First-principles data

## SiH2CH3 adsorbed on Si-terminated tetragonal WSi2(112) precovered with 14.5 Si per nm², 1.24 nm² cell
rev-vdW-DF2 results
remark: the search may have missed a lower arrangement of the layer
net Bader charge on the adsorbate: 0.13 e
work function change on adsorption: -0.24 eV
highest harmonic wavenumber of the adsorbate: 3016 cm-1

## SiH₃CH₃(ads) → SiH₂CH₃(ads) + H(ads) on TaSi₂(101̄2) (Si termination, I precoverage 6.5 nm⁻²), supercell area of 1.53 nm²
rev-vdW-DF2 results
remark: this method missed its lab check on clean surfaces' barriers; the surface itself rearranges; an adsorbed state may be short-lived; the barrier may be far too high, as the path may not begin at the reactant's lowest pose; the layer rearranges into a higher form than its reference, and a lower one may exist; the search may have missed a lower arrangement of the layer; the barrier may be far too high, as the top wasn't joined to the reactant; getting through the layer probably has a higher barrier; no saddle, as the path falls straight to the products
energy of the proposed path's top above the adsorbed reactant: 1.15 eV

## amorphous In-Ga-O with In:Ga = 1:2, O atom (bonded to 3 In and 1 Ga; 2.88 Å from the defect) at an O vacancy (charge +2; the missing O was bonded to 2 Ga; nearest metals Ga at 2.2 Å, Ga at 2.7 Å, Ga at 2.9 Å, In at 3.4 Å and In at 3.5 Å)
LAK on r2SCAN geometries results
remark: such values missed their lab check; a learned potential made the glass
quadrupole coupling C_Q of ¹⁷O: 2.45 MHz

## unsupported 6-cation-layer HfO₂ (101) slab cleaved from the tetragonal P42/nmc phase, indexed on a 3.6 × 3.6 × 5.2 Å cell, with 2 H2O taken up on each face, doped with 1 Ti for Hf per 45 Å² cell, dopants in the outermost cation layer at the face with the lower vacuum level before doping
PBEsol on r2SCAN+rVV10 geometries results
remark: not checked against measurements; includes the doped film's leaving its phase; sensitive to the arrangement of H
change on doping in the vacuum-level step (face with the higher vacuum level before doping minus face with the lower vacuum level before doping): 1.51 eV

## solid C3H6NSb (SMILES [CH3][Sb]([CH3])[C]#N), C2/c molecular crystal with 4 formula units in the primitive unit cell
r2SCAN-D4//rev-vdW-DF2 results
remark: the same calculation in rev-vdW-DF2 missed its lab check on differences between like compounds; melting and decomposition are ignored
log10 of the vapor pressure in Pa (25 °C): 0.8
log10 of the vapor pressure in Pa (75 °C): 2.8
log10 of the vapor pressure in Pa (125 °C): 4.3
sublimation temperature at a vapor pressure of 1 Torr: 329 K

## HCOO* on hfac-precovered Ir(111) (1.9 hfac/nm²), 1.61 nm² cell, hfac: hexafluoroacetylacetonate
rev-vdW-DF2 results
shortest bond from adsorbate O to surface Ir: 2.08 Å
O-C bond length within the adsorbate: 1.27 Å
C-H bond length within the adsorbate: 1.10 Å

## oxygen vacancy (V_O) in low-density amorphous InGaZnO₄ (ρ = 5.24 g/cm³), Fermi level at the conduction band edge, relative to ½O₂
HSE06 (relaxed in HSE06) results
remark: a learned potential made the glass; not checked against measurements
standard deviation over samples of the formation energy at the most stable site (charge +2): 0.27 eV

## wurtzite-structure ZnO with 12.5% cation-site occupancy by indium and 6.25% charge-compensating metal-site vacancies, zero stress, single Zn₃₉In₆O₄₈ SQS, homogeneous polarization switching via the nonpolar h-BN-like phase
r2SCAN+rVV10 results
remark: this method missed its lab check; real films switch at far lower fields
intrinsic coercive field from the path's steepest slope (forward): 10.1 MV/cm
intrinsic coercive field from the path's steepest slope (backward): 6.9 MV/cm

## hexagonal La₂O₃, substitutional Hf on the La site paired with an O-site vacancy, lowest-energy configuration for each charge state
DD-r2SCAN results
remark: not checked against measurements
relaxation volume (charge +1, Fermi level at the valence band top): -3.3 Å³
relaxation volume (charge +1, Fermi level at the conduction band bottom): -2.9 Å³
slope of the formation energy with tensile biaxial strain in the (001) plane (charge +1, Fermi level at the valence band top): 99 meV/%
slope of the formation energy with tensile strain under uniaxial stress along [100] (charge +1, Fermi level at the valence band top, minimum over orientations): -7 meV/%
slope of the formation energy with tensile strain under uniaxial stress along [100] (charge +1, Fermi level at the valence band top, maximum over orientations): 58 meV/%

## aqueous cleavage of the Si-O bond of Si(OH)3-OAs(OH)2 (a cluster model of arsenic-doped oxide) by water (helped by NH3), associative attack at 1 molar etchant, with 3 more water molecules included explicitly
LC-ωPBE-D3(BJ)/SMD//B3LYP-D4 results
remark: this method missed its lab check
Gibbs energy of the reactant complex relative to the separated reactants (25 °C): 8.4 kJ/mol
Gibbs energy of the first transition state relative to the separated reactants (Si-O forms and H transfer, 25 °C): 57.5 kJ/mol
Gibbs energy of the intermediate relative to the separated reactants (adduct, 25 °C): 38.8 kJ/mol
Gibbs energy of the second transition state relative to the separated reactants (Si-O breaks, 25 °C): 55.5 kJ/mol
Gibbs energy of the product complex relative to the separated reactants (25 °C): 16.3 kJ/mol

## bare, unpassivated (110) In₀.₅Ga₀.₅As, O atom (bonded to O, and to Ga of the surface) of intact adsorbed O3, coverage 0.69 × 10¹⁴ cm⁻²
PBEsol ΔSCF on r2SCAN+rVV10 geometries results
remark: not checked against measurements; the alloy is an ordered stand-in; at best metastable, as a reacted form is lower; less sure, as electrons probably drifted into a level that the hole pulls down
core-level O 1s binding-energy shift (relative to O bonded to O in gaseous O3): -6.03 eV

## amorphous In-Ga-Zn oxide (In:Ga:Zn = 2:1:3), Zn atom (bonded to 4 O at 1.94 to 2.02 Å), defect-free, quenched sample 5
r2SCAN with semicore states results
remark: such values missed their lab check; a learned potential made the glass
quadrupole coupling C_Q of ⁶⁷Zn: -20.1 MHz

## t-HfO₂ (P42/nmc) co-doped on the anion sublattice with 3.12% N and 3.12% H, variable-cell relaxation to zero stress, Hf₃₂O₆₀N₂H₂ supercell
HSE06 on r2SCAN+rVV10 geometries results
remark: the same calculation in r2SCAN+rVV10 missed its lab check
energy relative to the polar Pca21 phase: 69.1 meV per formula unit

## Ni2Al3 in P-3m1, dissolved Si, rich limits set by the pure elements or spontaneous vacancies, ignoring other compounds
r2SCAN results
remark: this method missed its lab check
equilibrium activation energy of diffusion by Al vacancies, from its most stable site (Ni-rich): 3.17 eV
equilibrium activation energy of diffusion by Al vacancies, from its most stable site (Al-rich): 4.23 eV

## monoclinic P21/c HfO₂ co-doped with Ba (3.12%) and Ta (6.25%) on the cation sublattice, no applied stress, one SQS realization with cell contents Hf₂₉Ta₂BaO₆₄
HSE06 on r2SCAN+rVV10 geometries results
remark: not checked against measurements
highest filled level relative to the polar Pca21 phase's (aligned at the anions): 0.04 eV
lowest empty level relative to the polar Pca21 phase's (aligned at the anions): 0.03 eV

## HfSiO4 in I41/amd, F on O's site next to Si on Hf's site, charge 0, spin 1/2, about C1 symmetry, nucleus: O with 1 Si at 1.60 Å and 1 Hf at 2.15 Å, 2.45 Å from the atom with the most spin
r2SCAN on HSE06 geometries results
remark: in a test radical the isotropic part was over 25% off the all-electron value
isotropic ¹⁷O hyperfine coupling a: -93.9 MHz
axial ¹⁷O hyperfine coupling b (A∥ = a + 2b): -7.95 MHz

## sapphire (Al₂O₃), Ni interstitial, charge -1, spin 1/2, about C1 symmetry, nucleus: O with 3 Al at 1.82 to 1.90 Å and 1 Ni at 1.97 Å, 1.97 Å from the atom with the most spin
PBEsol on HSE06 geometries results
remark: this charge is never the stable one
isotropic ¹⁷O hyperfine coupling a: -144 MHz
axial ¹⁷O hyperfine coupling b (A∥ = a + 2b): -16.7 MHz
quadrupole coupling eQVzz/h of ¹⁷O: 2.35 MHz
net spin on the atom (in its Voronoi cell): 0.111 electrons

## CH₃CHI on Ru(0001) at an initial Cp coverage of 1.9 nm⁻², supercell area of 1.59 nm²
rev-vdW-DF2 results
remark: this method missed its lab check on clean surfaces; an adsorbed state may be short-lived; the clean surface's cell may differ in width
change in adsorption energy from the clean surface (positive if weaker): 0.13 eV

## atomic Cl adsorbed on Si-terminated NbSi2(10-12) precovered with 16.3 F per nm², 1.53 nm² cell
rev-vdW-DF2 results
remark: the surface itself rearranges; the layer has a lower arrangement that the search missed; may include a further rebuilding of the surface
net Bader charge on the adsorbate: -0.67 e
work function change on adsorption: 0.02 eV
highest harmonic wavenumber of the adsorbate: 352 cm-1

## 4-atom In cluster on the bare, p(2×2)-reconstructed Ge(100) surface with buckled dimers, lowest-energy structure found, unreacted with the surface
HSE06+D3(BJ)//r2SCAN+rVV10 results
remark: the same calculation in r2SCAN+rVV10 missed its lab check
binding energy per atom against isolated adatoms (positive if bound): 0.35 eV
binding energy per atom against free atoms (positive if bound): 2.79 eV
energy to split into adsorbed clusters of 2 and 2 atoms: 0.00 eV

## a free-standing (111) film of 5 cation layers cut from cubic (Fm-3m) HfO2, with 2 × (O replaced by NH) on each face per 44 Å² cell
r2SCAN+rVV10 results
remark: not checked against measurements; the film left that phase as it relaxed, and what it became depends on the search
effective coordination number in cation layer 1 (counted from the surface, mean of both faces): 6.4
effective coordination number in cation layer 2 (counted from the surface, mean of both faces): 7.2
effective coordination number in cation layer 3 (counted from the surface, mean of both faces): 7.0

## zinc-blende GaAs in F-43m, Nb on Ga's site, charge +1, 1 unpaired electron, no free-carrier scattering, 1e20 defects/cm³
HSE06 (partly with r2SCAN force constants) + T-matrix and Boltzmann transport results
remark: the same calculation in r2SCAN missed its lab check on dopants that give free carriers; the defect's scattering is probably a little low; leaves out scattering by the defect's spin or reorientation; from a small supercell, whose images affect the defect strongly
lattice thermal conductivity at 300 K (with only the defect's force-constant change): 28.3 W/(m K)

## amorphous In-Zn-O with In:Zn = 1:3, In atom (bonded to 4 O; to 5 O without the defect; 2.48 Å from the defect) at an O vacancy (charge +2; the missing O was bonded to 1 In and 3 Zn; nearest metals Zn at 2.3 Å, Zn at 2.3 Å, Zn at 2.5 Å, In at 2.5 Å and Zn at 3.1 Å)
LAK on r2SCAN geometries results
remark: such values missed their lab check, which had only other elements; a learned potential made the glass; includes a lasting rearrangement of the glass
quadrupole coupling C_Q of ¹¹⁵In: 437 MHz

## OH-terminated α-cristobalite SiO₂(101) with 4.9 OH nm⁻² as single silanols, reaction OH* + phenol → OPh* + H2O (surface group's replacement), cell area 1.63 nm²
transition-state theory on rev-vdW-DF2//r2SCAN+rVV10 results
remark: not checked against measurements
log10 of the rate constant of crossing the barrier in s⁻¹ (from the adsorbed state, 300 °C): 0.5
log10 of the rate constant of crossing the barrier in s⁻¹ (from the adsorbed state, 400 °C): 2.2

## amorphous indium gallium zinc oxide with an atomic ratio of In:Ga:Zn = 4:2:3, In atom (bonded to 5 O; 3.67 Å from the defect) at an O vacancy with one H 3.5 Å away (charge -1; as H on metal; the missing O was bonded to 3 In and 1 Zn; the metals nearest to the vacant site are In at 1.9 Å, In at 2.2 Å, In at 2.2 Å, In at 2.4 Å and Zn at 2.9 Å)
LAK on r2SCAN geometries results
remark: such values missed their lab check, which had only other elements; a learned potential made the glass; it may ionize in a larger cell; metals trap two of the electrons, and in HSE06 such forms are almost never as stable as charge +1
quadrupole coupling C_Q of ¹¹⁵In: -79 MHz

## V_S–Te_S vacancy–substitution complex, coplanar, in isolated monolayer 2H-MoS₂
HSE06 results
remark: such sites, shapes and spins missed their lab check
net spin moment (charge +1): 1 μB
distance from the Te atom to its nearest neighbour, Mo (charge +1): 2.69 Å
Bader charge of the Te atom (charge +1): -0.12 e
net spin moment (charge 0): 0.0 μB
distance from the Te atom to its nearest neighbour, Mo (charge 0): 2.68 Å
Bader charge of the Te atom (charge 0): -0.14 e

## graphene (free-standing) with a six-atom, single-ring vacancy, plus one Br atom, at the point of landing
HSE06-D3(BJ) on r2SCAN+rVV10 geometries results
net spin moment: 1 μB
size of the largest atomic moment that opposes the main one (in its PAW sphere): 0.56 μB
size of the largest atomic moment (in its PAW sphere): 0.56 μB

## NV in No. 187, vacancy-mediated Sc diffusion, V-site substitutional–vacancy pair, vacancy also on the V site
optB86b-vdW on r2SCAN geometries results
remark: not checked against measurements; a structure wasn't relaxed in its final electronic state; activation energies built on it missed their lab check
migration barrier (within the (001) plane): 2.61 eV
upper bound on the migration barrier (in all three dimensions): 2.84 eV
top of the highest hop in which the guest moves (above the lowest guest-vacancy pair): 1.33 eV

## baddeleyite (O₂Zr), substitutional N on the O site, 3-fold O site, q = -1
HSE06 results
stretching force constant between N and Zr (the nearest Zr): 11.4 eV/Å²
stretching force constant between N and Zr (the 2nd nearest Zr): 9.1 eV/Å²

## fluorine-terminated m-ZrO₂(1̄11) with a F surface density of 18.0 nm⁻², reaction Zr* + 4 F* + 3 CH3SH(g) → Zr vacancy + ZrF(SCH3)3(g) + 3 HF(g) at a top Zr atom (originally bonded to 6 F; already out on the surface, 6.4 Å from its lattice site), rebuilt surface geometry, in-plane cell area 1.33 nm²
ωB97M-V//r2SCAN+rVV10 results
remark: r2SCAN+rVV10 missed its lab check on which materials etch; the surface has many rebuilt forms, and lower ones may exist; the surface is metastable, as it has a lower form
overall reaction energy per atom removed: 5.39 eV

## NW in No. 221, substitutional Sc on the W site, chemical-potential range limited by precipitation of the pure elements or by vacancies forming spontaneously, without other compounds as competing phases
PBEsol on r2SCAN geometries results
remark: not checked against measurements
solution energy (W-rich, Sc from bulk Sc): -0.58 eV
solution energy (N-rich, Sc from bulk Sc): -1.67 eV

## P substituting for W at the tetragonal WSi₂(110)/Ta-terminated WC-type TaN(0001) coincidence interface, Γ = 1/0.71 atoms/nm², 4:9 interface supercell, twisted by 0.2°, TaN lattice strained 3.1% and 2.3%
RPBE results
remark: the same calculation in r2SCAN missed its lab check; an idealized interface, with no sites tried inside the TaN; the conductor would break within itself first
Rice-Wang change in the work of separation per solute atom (negative if embrittling) (solute on the WSi2 fracture surface): -0.96 eV